Calculated properties

[DFT (r2SCAN)] weberite-type Na2Te2O7: bulk modulus = 112 GPa